HSE06 run on Sb4Se3Te3, tin-for-antimony substitution (site 1 of 4) in a sheet, Sn doping level: 12.5% finished: calculated energy gap between occupied and unoccupied states = 0.000 eV
r2SCAN run on Y6RhZn5 (C2/m), gold-for-zinc substitution (next to 8 Y and 6 Zn), 1/15 substitution finished: density of states N(E) averaged over approximately EF ± 0.4 eV = 0.599 states/eV per atom
PBEsol run on Na2UTe2O10 (C2/m), neutral oxygen vacancy (site 4 of 5), supercell size: 30 atoms, reference: pure elements finished: energy of formation = 1.63 eV
HISS run on (0 1 0) Y4AlCl5 surface (C2/m), 5.6 Å thick finished: calculated E_gap = 0.00 eV
HISS run on (1 0 1) V8Cr surface (I4/mmm), 5.6 Å thick finished: density of states N(E) averaged over approximately EF ± 0.2 eV = 0.616 states/eV per atom
BEEF-vdW run on (10-10) Y3AgAl3Ge2 surface (P-62m), 18.1 Å thick finished: density of states N(E) averaged over approximately EF ± 0.2 eV = 0.454 states/eV per atom
HISS run on CdMn2Br6 (P-31m), 2D form, 2 ML finished: maximum spin magnetic moment on a single atom = 4.696 μ_B
MACE-MPA-0 (machine-learned potential) run on ZrTiN (Pmmn) finished: G_Hill = 67.60 GPa, E_VRH = 175.0 GPa, Poisson's ratio (Voigt–Reuss–Hill average) = 0.294